DFT results

* gas-phase ligand exchange between MoBr₄ and SiH₂Cl₂ to form MoBr₃Cl and SiH₂BrCl: ωB97M-V//ωB97X-D3(BJ) (remark: not checked against measurements) reaction enthalpy at 298 K 11.6 kJ/mol, Gibbs energy of reaction at 100 °C and 1 bar 3.6 kJ/mol, Gibbs energy of reaction at 200 °C and 1 bar 1.2 kJ/mol, Gibbs energy of reaction at 300 °C and 1 bar -1.1 kJ/mol, Gibbs energy of reaction at 400 °C and 1 bar -3.5 kJ/mol
* the gas-phase dissociative ionization e⁻ + HfMeCl3 → HfMeCl2⁺ + Cl + 2 e⁻: CCSD(T)//ωB97X-D3(BJ) (remark: not checked against measurements) thermochemical threshold energy at 0 K 12.69 eV